First-principles data

With PBEsol, we obtain for Ba replacing Sr in Sr2TiAlO6 [Fm-3m] (1-in-8 replacement) a substitution energy of 0.44 eV.
With HSE06, we obtain for Cd replacing Li (13-fold site) in Li2Sb [P31c] (1-in-36 replacement) a substitution energy of 0.94 eV.
Calculations on Co replacing Pt in SrMgHfPt2 [I-4m2] (1-in-10 replacement) with r2SCAN yield a substitution energy of 2.79 eV.
Calculations on Ga replacing In (site 3 of 3) in In6AlP7 [C2] (1-in-12 replacement) with HSE06 (remark: doubtful: it includes the strain energy of another functional's geometry) yield a substitution energy of -0.24 eV.
With PBEsol, we obtain for Se replacing N (site 4 of 6) in SrMoN3 [P1] (1-in-18 replacement) a substitution energy of 0.57 eV.
With HSE06, we obtain for Pb replacing Ba (11-fold site) in Ba2PN3 [P-1] (1-in-12 replacement) a substitution energy of 2.92 eV.
Calculations on As replacing Si in stannite Cu2ZnSiTe4 (1-in-4 replacement) with HSE06 (remark: doubtful: it includes the strain energy of another functional's geometry) yield a substitution energy of 1.10 eV.
Calculations on Si replacing As (next to 3 Hf and 3 Mn) in MnHfAs2 [P-3m1] (1-in-16 replacement) with r2SCAN yield a substitution energy of 1.16 eV.
Calculations on In replacing Sn in AuSnSb2 [I-42d] (1-in-8 replacement) with BEEF-vdW (remark: doubtful: it includes the strain energy of another functional's geometry) yield a substitution energy of 0.10 eV.
Calculations on Ir replacing Pt in Ca2RhPt3 [R-3m] (1-in-12 replacement) with r2SCAN yield a substitution energy of 0.69 eV.
With PBEsol, we obtain for Ge replacing Mo in rhombohedral MoS2 (1-in-16 replacement) (remark: doubtful: it includes the strain energy of another functional's geometry) a substitution energy of 5.32 eV.
Calculations on Li replacing Pd (site 1 of 3) in PtPd5Ag4 [P4/mmm] (1-in-20 replacement) with PBEsol yield a substitution energy of -0.92 eV.